DFT results

When a surface Rh atom (bonded to 9 Rh, and to Br of the adsorbate; level with the adsorbate-free surface's top heavy atom; one of 6 alike) beside reacted Br2 (split into 2 × Br (on Rh)) on bare Rh(111) (coverage 1.01 per nm²) is calculated with PBEsol ΔSCF on r²SCAN+rVV10 geometries (remark: other products may be lower), the core-level Rh 3d5/2 binding energy (from the Fermi level, calibrated to one measured line) is 306.88 eV and the core-level Rh 3d5/2 binding-energy shift (relative to the substrate's own line) is -0.33 eV.